Calculated properties

Formula, System, Theory, Remark, Result
InGaZnO4 in a low-density amorphous state at 5.53 g/cm³, "O atom (bonded to 1 In, 2 Ga and 1 Zn; 3.73 Å from the defect) at interstitial H (charge -1; as a hydroxyl; nearest metals Zn at 2.4 Å, Zn at 2.5 Å, Zn at 2.6 Å, In at 3.3 Å and Ga at 3.4 Å)", HSE06 on r2SCAN geometries, "such values missed their lab check; a learned potential made the glass; it may ionize in a larger cell; metals trap two of the electrons, and in HSE06 such forms are almost never as stable as charge +1; includes a lasting rearrangement of the glass", quadrupole coupling C_Q of ¹⁷O 2.80 MHz
amorphous SiO2 film surface with an areal OH density of 4.1/nm², "reaction O-H* + Hf(OiPr)4 → O-Hf(OiPr)3* + iPrOH (Hf(OiPr)4 = tetraisopropoxohafnium) at a full inhibitor layer of acetic acid (bound by AcOH + OH* → C2H3O2* + H2O; 3.4 per nm²), less one molecule per cell,, at a gas pressure of 10 Pa, in a 1.45 nm² simulation cell", transition-state theory on optB88-vdW//r2SCAN+rVV10, not checked against measurements; one patch of a glass that a learned potential made; the separated products may be too high; the slab has a lower form; with estimated vibrations, Arrhenius activation energy of desorption of the gaseous product (250 °C) 0.88 eV; log10 of the rate constant of desorption of the gaseous product in s⁻¹ (250 °C) 9.1